Computed values

When P on C's site at the C core of the 90° Shockley partial in SiC [F-43m] (Burgers vector 1/6⟨112⟩, line along ⟨110⟩, glide plane (111), core structure: glide set, with the double-period reconstruction, one defect per 12.3 Å of line) is calculated with HSE06 on r2SCAN geometries (remark: the same calculation in r2SCAN missed its lab check in Si), the binding energy to the dislocation (positive if they attract, Fermi level 0.55 eV above the valence band) is 1.79 eV and the binding energy to the dislocation (positive if they attract, Fermi level 2.23 eV above the valence band) is 1.79 eV.